Simulation summary

rev-vdW-DF2 gives atomic H on the Al-terminated Al3Ta(110) surface (1.4 H atoms/nm², most stable site) a perpendicular height of hydrogen measured from the outermost atoms of the clean surface of 1.20 Å, a distance between H and the closest Al atom of 1.81 Å and a H Bader charge of -0.83 e.
rev-vdW-DF2 predicts that atomic hydrogen incorporated interstitially just below the Si-terminated (111) facet of NiSi2 (H coverage 9.8 atoms/nm² (5 per cell), most weakly bound atom at its most stable subsurface site within 2.58 Å of the surface, the rest staying adsorbed) has a perpendicular height of hydrogen measured from the outermost atoms of the clean surface of -2.22 Å, a distance between H and the closest Ni atom of 1.67 Å, a distance between H and the closest Si atom of 1.74 Å, a r(H···H) to the closest other H in the layer of 4.22 Å and a H Bader charge of -0.43 e.
rev-vdW-DF2 gives atomic hydrogen incorporated interstitially just below the Si-terminated (110) facet of Mo3Si (1.5 × 10¹⁴ H atoms/cm², most stable position down to a depth of 2.15 Å) a perpendicular height of hydrogen measured from the outermost atoms of the clean surface of -1.28 Å, a distance between H and the closest Mo atom of 1.82 Å and a H Bader charge of -0.41 e.
rev-vdW-DF2 gives the transition state for H penetration into the Rh(111) surface (the most weakly bound atom of an adsorbed layer of 10.6 H atoms/nm² (6 per cell), with the others left on the surface, between its most stable site up to 2.15 Å deep and that 2.15 to 4.3 Å deep) a perpendicular height of hydrogen measured from the outermost atoms of the clean surface of -2.15 Å, a distance between H and the closest Rh atom of 1.67 Å, a r(H···H) to the closest other H in the layer of 4.14 Å and a H Bader charge of -0.10 e.
rev-vdW-DF2 predicts that the transition state for H penetration into the Ru(10-10) surface (hydrogen coverage 1.4 nm⁻², connecting the most favorable sites on the surface and at most 2.15 Å beneath it) has a perpendicular height of hydrogen measured from the outermost atoms of the clean surface of -0.68 Å, a distance between H and the closest Ru atom of 1.68 Å and a H Bader charge of -0.21 e.
rev-vdW-DF2 predicts that the transition state for H diffusion into Sc-terminated ScSi(010) (axes c < a < b, 1.7 H atoms/nm², between its most stable site on the surface and that up to 2.15 Å deep) has a perpendicular height of hydrogen measured from the outermost atoms of the clean surface of -1.10 Å, a distance between H and the closest Si atom of 1.75 Å, a distance between H and the closest Sc atom of 1.82 Å and a H Bader charge of -0.69 e.
rev-vdW-DF2 predicts that subsurface interstitial H under the Si-terminated CoSi2(111) surface (2.0 H atoms/nm², most stable site up to 2.58 Å deep) has a perpendicular height of hydrogen measured from the outermost atoms of the clean surface of -1.49 Å, a distance between H and the closest Co atom of 1.49 Å, a distance between H and the closest Si atom of 1.87 Å and a H Bader charge of -0.32 e.
rev-vdW-DF2 predicts that atomic hydrogen incorporated interstitially just below the Si-terminated (011) facet of IrSi (axes b < a < c, the most weakly bound atom of an adsorbed layer of 10.2 H atoms/nm² (8 per cell), with the others left on the surface, most stable site 2.15 to 4.3 Å deep) (remark: a whole plane shifted sideways, so it may depend on the slab's size) has a perpendicular height of hydrogen measured from the outermost atoms of the clean surface of -4.55 Å, a distance between H and the closest Ir atom of 1.84 Å, a distance between H and the closest Si atom of 2.24 Å, a r(H···H) to the closest other H in the layer of 5.46 Å and a H Bader charge of -0.04 e.
rev-vdW-DF2 gives the transition state for diffusion of H into the Al-terminated γ-TiAl(110) surface (indices of the four-atom cell, 1.5 H atoms/nm², between its most stable site on the surface and that up to 2.15 Å deep) a perpendicular height of hydrogen measured from the outermost atoms of the clean surface of -1.98 Å, a distance between H and the closest Al atom of 1.72 Å, a distance between H and the closest Ti atom of 1.76 Å and a H Bader charge of -0.90 e.
rev-vdW-DF2 predicts that an interstitial H atom beneath the C54-TiSi2(111) surface with Si termination (axes a < b < c, 1.5 H atoms/nm², most stable site 2.15 to 4.3 Å deep) (remark: the clean surface is partly reconstructed) has a perpendicular height of hydrogen measured from the outermost atoms of the clean surface of -3.60 Å, a distance between H and the closest Si atom of 1.79 Å, a distance between H and the closest Ti atom of 1.87 Å and a H Bader charge of -0.59 e.
rev-vdW-DF2 gives H adsorbed on Al/Ni-terminated NiAl(110) (weakest-bound of 7 H_ads per cell (10.0 nm⁻²), lowest-energy site, the rest coadsorbed) a perpendicular height of hydrogen measured from the outermost atoms of the clean surface of 1.13 Å, a distance between H and the closest Ni atom of 1.60 Å, a distance between H and the closest Al atom of 1.99 Å, a r(H···H) to the closest other H in the layer of 2.39 Å and a H Bader charge of -0.55 e.
rev-vdW-DF2 predicts that the transition state for diffusion of H into the Al-terminated θ-CuAl2(001) surface (the most weakly bound atom of an adsorbed layer of 9.6 H atoms/nm² (7 per cell), with the others left on the surface, between its most stable site up to 2.15 Å deep and that 2.15 to 5 Å deep) (remark: the saddle leads to a state with another adatom moved) has a perpendicular height of hydrogen measured from the outermost atoms of the clean surface of -0.07 Å, a distance between H and the closest Al atom of 1.74 Å, a distance between H and the closest Cu atom of 2.00 Å, a r(H···H) to the closest other H in the layer of 2.55 Å and a H Bader charge of -0.74 e.